r2SCAN run on alpha-gallium mononitride, beryllium-fluorine pair (Be_Ga–F_N), charge -1, C1 but nearly Cs symmetry, local vibrational mode: the 4th highest of 4, in a phonon gap finished: share of the mode's kinetic energy (on the defect's F) = 0.65, share of the mode's kinetic energy (on a Ga 1.98 Å from the defect's F) = 0.08, share of the mode's kinetic energy (on the defect's Be) = 0.03, share of the mode's kinetic energy (on an N 1.75 Å from the defect's Be, the higher in share of 2 such) = 0.03, share of the mode's kinetic energy (on an N 1.75 Å from the defect's Be, the lower in share of 2 such) = 0.02, angle of the motion from the c axis (for the defect's F) = 61 degrees